α-cristobalite SiO2(101) with 4.9 single silanols per nm², C atom (in a molecule with no bond to the surface; bonded to 3 H and N; one of 3 alike) of intact adsorbed NMe3, coverage 0.61 per nm² by r²SCAN ΔSCF on r²SCAN+rVV10 geometries (remark: its lab check passed, but had no case like this) -> C 1s core ionization energy (relative to the vacuum level of the surface with no adsorbate, calibrated using one experimental peak) 291.60 eV